According to r²SCAN+rVV10, the band of the antisymmetric C-H stretch of CH3 bonded to In (4 modes per cell) at the reacting site after the step Hf-O-H* + InMe3 → Hf-O-InMe2* + CH4 (earlier: HfCl4 binds at O-H and loses Cl as HCl, then H2O replaces the grafted group's Cl with OH, releasing HCl (three times)) on hydroxylated α-cristobalite SiO2(101) (single silanols, 4.9 OH/nm²) (lateral cell size 1.6 nm²) (remark: such values missed their lab check in r2SCAN+rVV10; the product may have lower forms) has an ω_harm (lowest mode of the band) of 3123 1/cm and a harmonic wavenumber of the highest mode in the band of 3134 1/cm.